Q: What does GGA-PBE give for Mg2SSe (P-4m2)?
A: The isotropic shear modulus μ (Hill approximation) is 17.98 GPa, the modulus of elasticity (Hill average) is 48.20 GPa, the elastic modulus C11 is 80.57 GPa, the elastic modulus C12 is 27.20 GPa and the elastic modulus C13 is 43.57 GPa.

Task: estimate the PBE0@PBE result for MgGaAlO₄ (Imma) (uniaxial strain ∥ [100]: -2.4%).
Answer: theoretical min. direct gap 6.587 eV

Q: What does PBE+U give for Cs₃CrO₃ (P2₁3)?
A: The volume per atom is 29 Å3/atom.

Task: estimate the GGA-PBE result for Co₃NiB₂ (Fmm2) (uniaxial strain ∥ [010]: -0.75%).
Answer: unit-cell edge length a 4.210 Å, unit-cell edge length b 7.007 Å, unit-cell parameter c 7.042 Å, density 8.221 g/cm^3, average nearest-neighbor distance 2.120 Å and distance from cobalt to the closest atom in its first coordination shell 2.119 Å